Computed values

Crystal	System	Method	Remark	C_Q (e²qQ/h) of ¹⁷O [MHz]	Asymmetry parameter of the nuclear quadrupole interaction
low-density amorphous InGaZnO4 (5.53 g/cm³)	O atom (bonded to 2 In and 2 Zn at 1.96 to 2.25 Å), quenched sample no. 6, free of defects	r2SCAN	such values missed their lab check; a learned potential made the glass; the sign means little, as η is near 1	1.95	0.93